DFT results

At the r2SCAN meta-GGA level, SrLa2Mg9 (space group R-3m) shows a principal EFG component V_zz at the La site of -5.14 ×10²¹ V/m², a lanthanum electric field gradient (EFG) asymmetry parameter of 0.00, a modulus of the lanthanum nuclear quadrupole coupling e²Qq/h of 25.6 MHz and a position of the highest-frequency peak in the lanthanum NQR spectrum of 5.49 MHz.

According to r2SCAN meta-GGA, Ca4In3Al (space group P4/mmm) has a principal EFG component V_zz at the Al site of 0.31 ×10²¹ V/m², an aluminum electric field gradient (EFG) asymmetry parameter of 0.00, a modulus of the aluminum nuclear quadrupole coupling e²Qq/h of 1.11 MHz and a position of the highest-frequency peak in the aluminum NQR spectrum of 0.334 MHz.

According to r2SCAN+rVV10, Ba2MgCu2 (space group R-3m) has a principal EFG component V_zz at the Ba site of -0.72 ×10²¹ V/m², a barium electric field gradient (EFG) asymmetry parameter of 0.00, a modulus of the barium nuclear quadrupole coupling e²Qq/h of 4.12 MHz, a position of the highest-frequency peak in the barium NQR spectrum of 2.06 MHz, a principal EFG component V_zz at the Mg site of 2.47 ×10²¹ V/m² and a magnesium electric field gradient (EFG) asymmetry parameter of 0.00.

At the r2SCAN+rVV10 level, C7H6BrNO (space group P212121) shows a principal EFG component V_zz at the O site of 20.3 ×10²¹ V/m², an oxygen electric field gradient (EFG) asymmetry parameter of 0.50, a modulus of the oxygen nuclear quadrupole coupling e²Qq/h of 12.5 MHz, a position of the highest-frequency peak in the oxygen NQR spectrum of 3.60 MHz, a principal EFG component V_zz at the N site of -9.96 ×10²¹ V/m² and a nitrogen electric field gradient (EFG) asymmetry parameter of 0.75.